formula; symmetry; system; functional; remark; formation energy [eV per atom]
indium gallium phosphide In3GaP4; P-43m, cubic; -; rSCAN; doubtful: it includes the strain energy of another functional's geometry; -0.40
CuS2 (copper disulfide); P63/mmc, hexagonal; -; LDA; doubtful: it includes the strain energy of another functional's geometry; -0.01
tantalum niobium carbide TaNbC2; P-6m2, hexagonal; -; LDA; -; -0.22
HfTi3Si4; Pm; Pm order with 30% unlike pairs; PET-OMAD-S (machine-learned potential); -; -0.86
cesium niobium aluminum germanide Cs3NbAl2Ge3; P-62m, hexagonal; -; PBE; -; 0.17
magnesium zinc oxide MgZn3O4; C2/m, monoclinic; -; PBEsol; doubtful: it includes the strain energy of another functional's geometry; -1.83
tungsten molybdenum nitride WMoN2; P3m1, trigonal; -; revPBE; -; -0.20
scandium aluminum nitride ScAl3N4; P3m1, trigonal; -; r²SCAN; doubtful: it includes the strain energy of another functional's geometry; -1.66
calcium silver arsenide CaAgAs; P-62m, hexagonal; -; PET-OMAD-S (machine-learned potential); -; -0.81
Pb2SbNbO6; P4/mmm, tetragonal; -; PBEsol; -; -1.65
barium calcium zirconium oxide BaCaZr2O6; Amm2, orthorhombic; -; SevenNet-0 (machine-learned potential); -; -3.20
AlBSb2; Pmma, orthorhombic; -; LDA; doubtful: it relaxed to a cell whose proportions differ from the given one's by over 8%; 0.72
tantalum zirconium carbide TaZrC; P3m1, trigonal; -; r²SCAN; -; -0.67
Ru2Mo2CAs3; P3m1, trigonal; -; PBE; -; 0.13
SrFe2PbO6; P4/mmm; -; TPSS; doubtful: it includes the strain energy of another functional's geometry; -1.60
Ba2TiSnO6; Fm-3m; -; PBE; -; -2.62
InMnO3; P63/mmc; spins ferromagnetic; r²SCAN; doubtful: it includes the strain energy of another functional's geometry; -1.96
MgHg4SeTe4; I-4, tetragonal; -; SCAN; doubtful: it includes the strain energy of another functional's geometry; -0.32
Zn2SSe; P3m1, trigonal; -; PET-OMAD-S (machine-learned potential); -; -0.74
nickel indium silicide Ni4InSi; P-6m2, hexagonal; -; PBE; -; -0.17
nickel niobium germanide Ni4NbGe3; Pm, monoclinic; -; PET-OMat-S (machine-learned potential); -; -0.23
In2PBr; P-6m2, hexagonal; -; rev-vdW-DF2; -; -0.22
MoZrSiGe; Pmmm, orthorhombic; -; TPSS; doubtful: it includes the strain energy of another functional's geometry; -0.28
BiSbSeTe2; Imm2, orthorhombic; -; PET-OMAD-S (machine-learned potential); -; -0.08